Calculated properties

DFT-r2SCAN predicts that Al2Np(100) (Fd-3m, no. 227) (2 Al termination above Np and, on the other side, Np termination above 2 Al) has a mean surface energy of 1.68 J/m² and a mean tensile surface stress averaged over directions of 0.9 N/m.
DFT-r2SCAN gives tetragonal spinel lithium zinc niobate(110) (half a plane of Zn termination above Li2O2, from the bulk band edges) an electron affinity of 3.3 eV.
DFT-r2SCAN gives chalcopyrite magnesium germanium phosphide(110) (P termination above MgGe, from the bulk band edges) an ionization potential of 5.5 eV.
r2SCAN+rVV10 gives Zr2Te(20-1) (C2/m, no. 12) (Te termination above Zr and Zr) a tensile surface stress averaged over directions of 0.4 N/m.
r2SCAN with HSE06 band edges predicts that a S substitutional on P (SP) in Na2Ge3P3 (C2/m, no. 12) (site 4i at 0.25 0 0.8, in the growth that favours it most) (remark: further charges may be stable) has a formation energy with Fermi level in mid gap of 1.10 eV.
DFT-r2SCAN gives InIrY4(100) (F-43m, no. 216) (2 In termination above Y and, on the other side, 2 Ir termination above 2 Y) a mean surface energy of 1.22 J/m² and a mean tensile surface stress averaged over directions of 0.6 N/m.
DFT-r2SCAN gives BiCaO2F(100) (P21/m, no. 11) (F termination above CaBi) a tensile surface stress averaged over directions of 0.5 N/m.
r2SCAN with HSE06 band edges gives a F monovacancy (VF) in PdRb2F6 (Fm-3m, no. 225) a unpaired electrons (charge +1) of 0.00, a unpaired electrons (charge 0) of 1 and a unpaired electrons (charge -1) of 0.00.
DFT-r2SCAN gives HoSe2(100) (P4/nmm, no. 129) (half a plane of HoSe2 termination above HoSe2) a surface energy of 0.6 J/m².
r2SCAN with HSE06 band edges gives a C substitutional on O (CO) in AgSnO5P (C2/c, no. 15) (site 8f at 0.18 0.42 0.9, in equilibrium with the phases into which the crystal would decompose) a formation energy with Fermi level at valence band top (charge +2) of 7.62 eV, a formation energy with Fermi level at valence band top (charge +1) of 7.45 eV, a formation energy with Fermi level at valence band top (charge 0) of 8.38 eV, a formation energy with Fermi level at valence band top (charge -1) of 10.40 eV and a formation energy with Fermi level at valence band top (charge -2) of 13.35 eV.
DFT-r2SCAN gives the (010) surface of MgTi3V5O16 (P1) (ending in half a plane of O over O) a mean surface energy of 0.97 J/m² and a mean tensile surface stress averaged over directions of 0.8 N/m.
DD-RSH-CAM predicts that a carbon-for-dysprosium substitution in Dy$_{2}$O$_{3}$ (Ia$\bar{3}$) (on the 24d position, fractional coordinates 0.28, 0, 0.25) has a zero phonon line (hole capture at charge -2) of 6.31 eV, a relaxation energy (hole capture at charge -2) of 1.68 eV, a mean phonon energy (hole capture at charge -2) of 102 meV, a classical barrier to nonradiative capture (hole capture at charge -2) of 3.19 eV, an emission peak if radiative (hole capture at charge -2) of 4.63 eV and an emission width at 300 K (hole capture at charge -2) of 0.99 eV.
DFT-r2SCAN gives an O monovacancy (VO) in rutile germania a transition level above valence band (+2/0) of 1.64 eV.
r2SCAN with HSE06 band edges gives a Bi monovacancy (VBi) in Mo4BiCs5O16 (C2/c, no. 15) (in the growth that favours it most) (remark: further charges may be stable) a formation energy with Fermi level at valence band top (charge +1) of 2.38 eV, a formation energy with Fermi level at valence band top (charge 0) of 4.14 eV, a formation energy with Fermi level at valence band top (charge -1) of 6.04 eV, a formation energy with Fermi level at valence band top (charge -2) of 8.00 eV and a formation energy with Fermi level at valence band top (charge -3) of 9.98 eV.
DFT-r2SCAN gives an Y–In defect pair (YHf–InHf) in monoclinic hafnia (P21/c, no. 14) a lowest energy found relative to the nearest pair (charge -2, 4.54 Å apart) of -0.04 eV.
r2SCAN with HSE06 band edges predicts that an Y substitutional on Ba (YBa) in beta-barium pentafluoroaluminate (site 4e at 0.28 0.23 0.02) has a transition level above valence band (+1/0) of 8.59 eV, a transition level below conduction band (+1/0) of 1.09 eV, a transition level above valence band (0/-1) of 9.37 eV and a transition level below conduction band (0/-1) of 0.30 eV.
DFT-r2SCAN predicts that B2 strontium sulphide has a nearest neighbours (Sr–S) of 3.16 Å.
DFT-r2SCAN gives a neutral O monovacancy (VO) in MoEuO4F (P21/c, no. 14) (site 4e at 0.5 0.07 0.66, O-rich) a formation energy of -0.4 eV.
r2SCAN+rVV10 with HSE06 band edges predicts that interstitial Cd in CdZnTe2 (I-42d) (remark: further charges may be stable) has a transition level above valence band (+2/+1) of 1.08 eV, a transition level below conduction band (+2/+1) of 0.79 eV, a transition level above valence band (+1/0) of 1.43 eV and a transition level below conduction band (+1/0) of 0.45 eV.
DFT-r2SCAN predicts that a (010) slab of Mo2C (dimolybdenum carbide) (Pnnm, no. 58) (Mo termination above C) has a surface energy of 3.1 J/m².
r2SCAN with HSE06 band edges gives antisite S on the Zn sublattice (SZn) in ordered ZnSe0.5S0.5 (R3m, no. 160) (site 3a at 0 0 0) (remark: further charges may be stable) an emission width at 300 K (hole capture at charge -2) of 0.43 eV.
r2SCAN with HSE06 band edges gives a Si monovacancy (VSi) in AgGeSiP3 (Cm, no. 8) a transition level above valence band (0/-1) of 0.04 eV, a transition level below conduction band (0/-1) of 0.27 eV, a transition level above valence band (-1/-2) of 0.18 eV and a transition level below conduction band (-1/-2) of 0.13 eV.
DFT-HSE06 gives PtAgCl6 (C2/c, no. 15) a calculated layer band gap of 1.29 eV.
DFT-r2SCAN predicts that a randomly mixed alloy of Co2MnGe0.5Ga0.5 (Fm-3m, no. 225) has a mean sizes of spin moments in atomic spheres (Co) of 0.94 μB, a mean sizes of spin moments in atomic spheres (Mn) of 3.05 μB, a mean sizes of spin moments in atomic spheres (Ga) of 0.07 μB and a mean sizes of spin moments in atomic spheres (Ge) of 0.05 μB.
DFT-r2SCAN gives BeMgSe2(101) (I-42d, no. 122) (half a plane of Se termination above Mg, from the bulk band edges) an electron affinity of 3.0 eV.
DFT-r2SCAN predicts that ZnPtEr(210) (Pnma, no. 62) (Pt termination above Er) has an outer atoms move out from slab middle (Pt) of -0.19 Å.
DFT-r2SCAN predicts that Rh3HfB(100) (Pm-3m, no. 221) (half a plane of HfRh termination above Rh2B) has a surface energy of 2.3 J/m².
r2SCAN with HSE06 band edges predicts that an Al substitutional on Mg (AlMg) in ZnMg5O6 (C2/m, no. 12) (site 2a at 0 0 0, in the growth that favours it most) has a formation energy with Fermi level at valence band top (charge +1) of -2.51 eV and a formation energy with Fermi level at valence band top (charge 0) of 2.95 eV.
r2SCAN with HSE06 band edges gives a Cu monovacancy (VCu) in Ga2AuCuO4 (P-6m2, no. 187) (in the growth that favours it most) a formation energy with Fermi level at valence band top (charge 0) of 0.91 eV and a formation energy with Fermi level at valence band top (charge -1) of 0.97 eV.
r2SCAN+rVV10 predicts that stannite ZnCu2SiTe4(101) (I-42m, no. 121) (half a plane of Zn termination above Te) has an outer atoms move out from slab middle (Zn) of -1.95 Å.
DFT-HSE06 gives CuPt-ordered GaAs0.5P0.5(01-18) (Ga2AsP termination above Ga2AsP, from the bulk band edges) an ionization potential of 5.4 eV.
DFT-r2SCAN predicts that a randomly mixed alloy of Nb1.5Bi0.5O5 (C2/c, no. 15) has a formation energy of -2.3 eV per atom.